vdW-DF-cx run on tetragonal Ru3RhAl4 (space group P4/mmm), P4/mmm chemical order, 33% hetero-pairs (remark: doubtful: it includes the strain energy of another functional's geometry) finished: energy difference ΔE with respect to the Im-3m ordered configuration = -3.101 meV per atom
DFT (r2SCAN) run on tetragonal ordered Cs0.25Rb0.75Au (space group P4/mmm), P4/mmm chemical order, 33% hetero-pairs finished: energy difference ΔE with respect to the Im-3m ordered configuration = -3.921 meV per atom